Simulation summary

C₃Hf₄O (Cmmm, orthorhombic), neutral C vacancy defect (Vac_{C}) (site 1 of 2), 32-atom cell, from the pure elements
functional: HSE06 hybrid DFT
remark: doubtful: it includes the strain energy of another functional's geometry
formation enthalpy: 3.29 eV

ordered LaP₀.₂Sb₀.₈ (I4/mmm, tetragonal), neutral Sb self-interstitial (Sbᵢ), 30-atom cell, from the pure elements
functional: DFT (PBEsol)
formation enthalpy: 2.67 eV

B₄RuU (Cmmm, orthorhombic), neutral B vacancy defect (Vac_{B}) (site 3 of 3), 24-atom cell, from the pure elements
functional: HSE06 hybrid DFT
remark: doubtful: it includes the strain energy of another functional's geometry
formation enthalpy: 1.78 eV

Bi₂SnY₄ (I4̄2d, tetragonal), neutral Y self-interstitial (Yᵢ), 28-atom cell, from the pure elements
functional: DFT (PBEsol)
formation enthalpy: 2.86 eV